{"compound": "monoclinic NbVCo2Ge2", "space_group": "Pm", "system": "nickel incorporated on the cobalt sublattice (site 1 of 8), site fraction 1/16", "method": "r²SCAN+rVV10", "remark": "doubtful: it includes the strain energy of another functional's geometry", "substitution energy [eV]": 0.56}
{"compound": "hexagonal MnNi3", "space_group": "P63/mmc", "system": "cobalt incorporated on the manganese sublattice, site fraction 1/6", "method": "MACE-MPA-0 (machine-learned potential)", "substitution energy [eV]": 0.46}
{"compound": "monoclinic TaWV2C4", "space_group": "P2/m", "system": "chromium incorporated on the tungsten sublattice, site fraction 1/4", "method": "DFT-r2SCAN", "remark": "doubtful: the cells may be in different spin or electronic states, so their differences needn't come from the stated change", "substitution energy [eV]": -0.38}
{"compound": "orthorhombic ordered Ga0.875Al0.125As", "space_group": "Cmm2", "system": "germanium incorporated on the arsenic sublattice (site 1 of 4), site fraction 1/16", "method": "SevenNet-l3i5 (machine-learned potential)", "substitution energy [eV]": 0.80}
{"compound": "trigonal LaH6P3O12", "space_group": "P3", "system": "silicon incorporated on the phosphorus sublattice, site fraction 1/9", "method": "DFT-r2SCAN", "remark": "doubtful: the cell isn't fully relaxed", "substitution energy [eV]": 0.91}
{"compound": "CaCuAs", "space_group": "P63/mmc", "system": "Ge substituting for As, 1 in 8", "method": "r²SCAN+D3(BJ)-ATM", "remark": "doubtful", "substitution energy [eV]": 1.23}
{"compound": "2H-niobium(IV) selenide", "system": "chromium incorporated on the niobium sublattice, site fraction 1/8", "method": "DFT-r2SCAN", "remark": "doubtful: it includes the strain energy of another functional's geometry", "substitution energy [eV]": 0.85}
{"compound": "monoclinic BaSb3", "space_group": "C2/m", "system": "phosphorus incorporated on the antimony sublattice (3-fold site), site fraction 1/24", "method": "DFT-r2SCAN", "substitution energy [eV]": 0.26}
{"compound": "tetragonal CaCu2Al2", "space_group": "I4/mmm", "system": "germanium incorporated on the aluminum sublattice, site fraction 1/10", "method": "PET-OMat-S (machine-learned potential)", "substitution energy [eV]": -0.01}
{"compound": "monoclinic ScPdGa4", "space_group": "P21/m", "system": "cadmium incorporated on the gallium sublattice (10-fold site), site fraction 1/16", "method": "OFR2", "remark": "doubtful: it includes the strain energy of another functional's geometry", "substitution energy [eV]": 0.53}
{"compound": "rock salt zirconium monocarbide", "system": "lead incorporated on the zirconium sublattice, site fraction 1/16", "method": "SCAN+rVV10", "remark": "doubtful: it includes the strain energy of another functional's geometry", "substitution energy [eV]": 8.05}
{"compound": "monoclinic Y3Zn2Ga4", "space_group": "C2/m", "system": "indium incorporated on the gallium sublattice (next to 2 Ga and 1 Zn), site fraction 1/12", "method": "r²SCAN+rVV10", "substitution energy [eV]": 0.50}
{"compound": "chalcopyrite MgSiAs2", "space_group": "I-42d", "system": "Pt substituting for Si, 1 in 16", "method": "WC", "remark": "doubtful: it includes the strain energy of another functional's geometry", "substitution energy [eV]": 2.07}
{"compound": "orthorhombic TiNbWCo9", "space_group": "Amm2", "system": "aluminum incorporated on the cobalt sublattice (next to 8 Co, 2 Nb and 2 W), site fraction 1/18", "method": "DFT (LDA)", "remark": "doubtful: it includes the strain energy of another functional's geometry", "substitution energy [eV]": -0.27}
{"compound": "tetragonal LaMnGe", "space_group": "P4/nmm", "system": "gallium incorporated on the germanium sublattice, site fraction 1/8", "method": "DFT-r2SCAN", "substitution energy [eV]": 0.56}
{"compound": "tetragonal IrRh3", "space_group": "I4/mmm", "system": "ruthenium incorporated on the rhodium sublattice (site 1 of 2), site fraction 1/24", "method": "DFT-r2SCAN", "substitution energy [eV]": 0.08}